Calculated properties

r²SCAN+rVV10 gives Cs2 K1 Na1 Te2 [Ibam, no. 72] an electron effective mass m* of 0.27 m_0.
r²SCAN+rVV10 gives Ba1 N1 Sb1 Sr2 [P4/mmm, no. 123] a bulk elastic modulus of 48 GPa.
r²SCAN+rVV10 predicts that Br6 Ca1 Cl2 Sr3 [C2/m, no. 12] has an electric field gradient V_zz at Ca of 0.63 ×10²¹ V/m², a η of the EFG at Ca of 0.20, a Ca quadrupolar coupling magnitude of 0.617 MHz, a highest pure quadrupole resonance frequency of calcium of 0.132 MHz, an electric field gradient V_zz at Cl of -3.59 ×10²¹ V/m² and a η of the EFG at Cl of 0.61.
r²SCAN+rVV10 predicts that C15H10N4O2 [P-1, no. 2] has an electron effective mass m* of 9.30 m_0.